r²SCAN+rVV10 run on freestanding (100)-oriented Hf0.5Zr0.5O2 thin film 6 cation layers thick, cut from the ferroelectric orthorhombic Pca2_1 phase, polar axis c, Hf and Zr in alternate planes, 1×2 cell, bare, doped with 1 Ce for Hf per 51 Å² cell, dopants in the second cation layer at the face with the lower vacuum level before doping (remark: not checked against measurements) finished: effective coordination number averaged over Ce sites = 6.7, mean cerium bond length ⟨d⟩ = 2.265 Å, average Bader effective charge of Ce = 2.39 e, average change in bond vectors far from the dopants = 0.01 Å